DFT results

The (101) face of TaMoN (space group #129) (t_film = 11.4 Å) was studied in HSE, where its WF equals 4.68 eV.

Within PBEsol+D3(BJ)+U, Zn4SeS2Te (space group #82) is found to have a hole effective mass mh* harmonically averaged over directions of 0.377 m_e.

Within GGA-PBEsol, the (010) face of Fe2Pt3Al (space group #65) (t_film = 17.5 Å) is found to have a net magnetic moment μ of 1.09 μ_B/atom.

Ru2CoAl2 (space group #139) was studied in PBEsol+DMFT, where its maximum long-time d-shell magnetic moment in the paramagnetic phase equals 1.475 μB, its largest instantaneous d-shell magnetic moment equals 1.881 μB and its quasiparticle mass renormalization equals 3.022.

TaNi4Ga (space group #12) was studied in GGA-PBEsol, where its softest optical mode frequency at q = 0 (negative if unstable) equals 61.23 cm⁻¹.

Within EV93, neutral Cu at an interstitial site in RbCa2Cl5 (space group #71) (32 atoms per supercell) is found to have a total magnetic moment per cell of 0.974 μB and a maximum local spin moment of 0.101 μB.

The (110) face of chalcopyrite CuBSe2 (t_film = 3.7 Å) was studied in TASK, where its IP equals 5.64 eV.

Bi substituting for Ru in RuSn2 (space group I4/mcm) (1 in 8) was studied in LAK (remark: doubtful: it includes the strain energy of another functional's geometry), where its substitution energy E_sub equals 2.61 eV.

La6RuSn2 (space group #189) was studied in optB88-vdW, where its calculated energy band gap equals 0.00 eV.

Within r²SCAN, LaYCu2S2Te2 (space group #7) is found to have a transverse acoustic velocity vT in polycrystalline form of 2.273 km/s and a θD from the mean sound velocity of 266.4 K.

Within r2SCAN+rVV10, the (100) face of Ti2NiAs (space group #11) (t_film = 9.3 Å) is found to have an electronic DOS in a window of about ±0.2 eV centered on the Fermi energy of 0.881 states/eV per atom.

Ag2AlAsS4 (space group #1) was studied in PBEsol+D3(BJ), where its calculated width of the largest electronic gap close to EF equals 1.115 eV and its calculated electronic gap between occupied and empty levels equals 1.115 eV.

Within DFT-LDA, the (001) face of Ti6CrGa5 (space group #71) (t_film = 12.0 Å) is found to have a calculated energy band gap of 0.00 eV.

Sc4RhPd2Au (space group R-3m) was studied in r²SCAN, where its lattice parameter a equals 4.659 Å, its c-axis lattice parameter equals 22.92 Å, its calculated density equals 8.006 g/cc, its mean nearest-neighbor separation equals 2.780 Å and its smallest interatomic separation equals 2.753 Å.

Within r²SCAN, neutral O at an interstitial site in V4CrCo (space group #123) (24 atoms per supercell) is found to have an electronic DOS in a window of about ±0.4 eV centered on the Fermi energy of 0.920 states/eV per atom.

A neutral Sr interstitial in SrRhO6At (space group P312) (27-atom cell, from the pure elements) was studied in GGA-PBEsol, where its E_form equals -2.83 eV.